At the hybrid DFT (HSE06) level, ordered Ba0.5Sr0.5Se0.25S0.25Te0.5 (Pm, monoclinic) (periodic 2/2 multilayer) shows a mean Ba–neighbor distance (6 nearest neighbors) of 3.344 Å and a mean Sr–neighbor distance (6 nearest neighbors) of 3.285 Å.